Simulation summary

We ran r²SCAN on r²SCAN+rVV10 geometries on intact adsorbed 1,3-dimethylimidazol-2-ylidene on Si₀.₅Ge₀.₅(100)(2×1) surface with one hydrogen atom bonded to each end of every dimer (0.82 nm⁻² coverage) (remark: one random arrangement of the alloy; at best metastable, as a reacted form is lower; a bond of the surface opens) and found that its ΔE_vac relative to the adsorbate-free surface is -1.66 eV.